Computed values

We ran r²SCAN on GaAl4As4Sb (Imm2) (-1.5% biaxial strain in the (001) plane) (remark: doubtful) and found that its hole mass (harmonic mean over directions) is 0.252 m_e.
When trigonal ordered Al0.5In0.5SiS3 (P312, No. 149) is calculated with rev-vdW-DF2, the hole mass (harmonic mean over directions) is 1.612 m_e, the shear modulus (Hill average) is 20.85 GPa, the Young's modulus (Hill average) is 52.86 GPa, the elastic constant C11 is 139.6 GPa and the elastic constant C12 is 40.14 GPa.
We ran LAK on Ruddlesden–Popper Ba3Hf2S7 (I4/mmm, No. 139) and found that its hole mass (harmonic mean over directions) is 0.849 m_e.
When scheelite-type yttrium vanadate is calculated with revTPSS, the hole mass (harmonic mean over directions) is 2.248 m_e.
When pyrite-type GeN2 (Pa-3, No. 205) (under biaxial strain of +1% in the (001) plane) is calculated with GGA-PBEsol, the hole mass (harmonic mean over directions) is 0.513 m_e, the energy relative to the unstrained cell is 2.841 meV/atom and the mean in-plane stress, positive in tension is 5.494 GPa.
We ran GGA-PBEsol on orthorhombic Ge1 La2 O7 Ti1 (Cmc2_1, No. 36) (under +1.5% shear between [001] and [100]) (remark: doubtful) and found that its hole mass (harmonic mean over directions) is 3.069 m_e.
When rhombohedral ordered RhPSe0.75S0.25 (R3, No. 146) is calculated with r²SCAN, the hole mass (harmonic mean over directions) is 0.385 m_e.
When K2NiF4-type dicalcium germanate (under biaxial strain of +1.5% in the (001) plane) is calculated with revTPSS, the hole mass (harmonic mean over directions) is 1.249 m_e, the energy relative to the unstrained cell is 2.777 meV/atom and the mean in-plane stress, positive in tension is 3.521 GPa.
When triclinic C19 Cr2 Fe3 O19 Sb2 (P-1, No. 2) (-2% axial strain in the [010] direction) is calculated with rVV10 (remark: doubtful: the cell isn't fully relaxed), the hole mass (harmonic mean over directions) is 3.959 m_e, the energy relative to the unstrained cell is 0.392 meV/atom and the uniaxial stress, positive in tension is -0.421 GPa.
We ran r²SCAN+D3(BJ) on triclinic Mg2V2O7 (magnesium pyrovanadate) (P-1, No. 2) (under biaxial strain of +1.5% in the (001) plane) (remark: doubtful) and found that its hole mass (harmonic mean over directions) is 3.278 m_e.
We ran HSE06+D3(BJ) on monoclinic Br3 C2 N1 (P2_1/c, No. 14) (external pressure of 1.5 GPa) (remark: doubtful) and found that its hole mass (harmonic mean over directions) is 2.149 m_e.
When rhombohedral ordered Ga0.625Al0.375As (R3m, No. 160) (under uniaxial strain of +1% in the [11-20] direction, other dimensions fixed) is calculated with GGA-PBEsol, the hole mass (harmonic mean over directions) is 0.129 m_e, the energy relative to the unstrained cell is 0.850 meV/atom and the uniaxial stress, positive in tension is 1.306 GPa.
When orthorhombic ordered Sn0.75Si0.25O2 (C222, No. 21) is calculated with BLYP, the hole mass (harmonic mean over directions) is 3.059 m_e.
We ran GGA-PBEsol on monoclinic Mg2 N3 Ta1 (C2/c, No. 15) (-1.5% axial strain in the [010] direction) and found that its hole mass (harmonic mean over directions) is 0.589 m_e, its energy relative to the unstrained cell is 0.886 meV/atom and its uniaxial stress, positive in tension is -1.440 GPa.
When hexagonal BI3 (triiodoborane) (P6_3/m, No. 176) (external pressure of 2 GPa) is calculated with r²SCAN+D3(BJ), the hole mass (harmonic mean over directions) is 1.140 m_e.
We ran GLLB-SC on monoclinic C4H10 (P2_1/c, No. 14) (external pressure of 3 GPa) (remark: doubtful) and found that its hole mass (harmonic mean over directions) is 1.895 m_e.